Calculated properties

* Al2PAs (I-42d), (110) surface, 3.9 Å film: PBEsol ionization energy 5.9 eV
* (11-20)-oriented KScSeTe surface (R3m, #160), 6.1 Å film: AM05 ionization energy 4.0 eV
* (11-20)-oriented Mg$_{2}$Cd$_{3}$S$_{3}$Te$_{2}$ surface (R3m, #160), 4.3 Å film: r2SCAN ionization energy 6.2 eV
* HfWTi2O8, (100) film, about 10 Å thick ({100} on the underlying tetragonal axes), with S for the outermost O: r2SCAN ionization energy 5.7 eV
* MnPt2Se6, sheet: sX-LDA (remark: doubtful) ionization energy 5.6 eV
* (11-20)-oriented Rb$_{2}$MgFeH$_{6}$ surface (P-3m1, #164), 9.0 Å film: v2-sregTM ionization energy 2.7 eV
* (100)-oriented NaAgIn$_{2}$Te$_{4}$ surface (I-42m, #121), 9.6 Å film: HSE06 ionization energy 5.3 eV
* (100)-oriented BaMgO$_{2}$ surface (P4/nmm, #129), 7.8 Å film: PBEsol ionization energy 4.0 eV
* Bi2O2BrI, sheet: SOGGA (remark: doubtful) ionization energy 6.4 eV
* SnZrO3 (R-3), sheet, 2 layers: rVV10 ionization energy 5.2 eV
* HfZr$_{2}$S$_{3}$Se$_{3}$ (R3, #146), 2D form, 2 layers: HSE06+D3 (remark: doubtful) ionization energy 6.4 eV
* (010)-oriented InAl$_{2}$N$_{3}$ surface (Cc, #9), 14.6 Å film: LDA ionization energy 5.5 eV